Calculated properties

L12 zirconium trialuminide in Pm-3m was studied in r2SCAN, where its lattice parameter a equals 4.086 Å. When Al3Zr (Pm-3m) is measured, a = 4.073 Å (L1_2).

Mg3Pt2Al in Fd-3m was studied in r2SCAN, where its lattice parameter a equals 11.811 Å. Experimentally, Mg3Pt2Al (Fd-3m) has a = 11.802 Å (ordered NiTi2 type).

Within r²SCAN+rVV10, layered hexagonal (held flat) Al0.75Sc0.25N with B on 8.33% of the cation sites (clamped to the wurtzite phase's (0001) plane at -2% biaxial strain, one quasi-random Al32Sc12B4N48 cell) (remark: not checked against measurements) is found to have a lattice parameter a of 3.142 Å and a c-axis lattice constant of 4.689 Å.

Within r²SCAN+rVV10, perovskite LaScO3 ((001) film at +2% biaxial strain, space group P21/m, pseudocubic axes a ≤ b) (remark: not checked against measurements) is found to have a lattice parameter a of 4.122 Å, a lattice parameter b of 4.122 Å, a c lattice parameter of 3.985 Å, a formula-unit volume of 67.70 Å^3, a ⟨B–X–B⟩ angle (B = octahedral cation, X = bridging anion) of 148.3 degrees and a maximum absolute deviation of the lattice angles α, β, γ from 90° of 1.3 degrees.

Within LDA, rutile TiO2 with 2 Al for Ti and 1 O vacancy in 8 formula units (lowest arrangement found, (001) film at +2% biaxial strain, space group Cm, the ideal rutile cell's axes a ≤ b) (remark: not checked against measurements) is found to have a lattice parameter a of 4.594 Å, a lattice parameter b of 4.594 Å, a c lattice parameter of 2.891 Å, a formula-unit volume of 30.50 Å^3 and a maximum absolute deviation of the lattice angles α, β, γ from 90° of 1.7 degrees.

Within r²SCAN+rVV10, NaCl-type GaN with magnesium substituting for 2.08% of the cations and oxygen for 2.08% of the anions (unstressed, disorder represented by a single Ga47MgN47O quasirandom cell) (remark: not checked against measurements) is found to have a lattice parameter a of 4.211 Å.

Within r2SCAN, B-doped wurtzite Al0.67Sc0.33N with B on 16.7% of cation sites ((0001) film, equibiaxial strain -3%, one SQS realization, cell contents Al24Sc16B8N48) (remark: not checked against measurements) is found to have a lattice parameter a of 3.124 Å and a c-axis lattice constant of 5.016 Å.

Within r2SCAN, zinc blende Ga0.75Sc0.25N doped with 33.3% Al on the cation sites (unstressed, disorder represented by a single Ga20Al16Sc12N48 quasirandom cell) is found to have a lattice parameter a of 4.549 Å.

wurtzite Al0.75Sc0.25N with Zr on 6.25% of the cation sites and compensating vacancies on 2.08% of the cation sites (stress-free, one quasi-random Al32Sc12Zr3N48 cell) was studied in r2SCAN (remark: not checked against measurements), where its lattice parameter a equals 3.279 Å and its c-axis lattice constant equals 4.949 Å.

Within r2SCAN, zinc blende Al0.67Sc0.33N doped with 8.33% Gd on the cation sites (unstressed, disorder represented by a single Al28Sc16Gd4N48 quasirandom cell) (remark: not checked against measurements) is found to have a lattice parameter a of 4.614 Å.

wurtzite AlN with Si on 2.08% of the cation sites and C on 2.08% of the anion sites (stress-free, one quasi-random Al47SiCN47 cell) was studied in PBEsol (remark: not checked against measurements), where its lattice parameter a equals 3.113 Å and its c-axis lattice constant equals 4.984 Å.

polar o-Hf0.5Zr0.5O2 with 6.25% of the cations replaced by Fe and 1.56% of the O sites left vacant as compensation (unstressed, disorder represented by a single Hf15Zr15Fe2O63 quasirandom cell) was studied in r²SCAN+rVV10 (remark: not checked against measurements), where its lattice parameter a equals 5.241 Å, its lattice constant b equals 5.031 Å and its c-axis lattice constant equals 5.067 Å.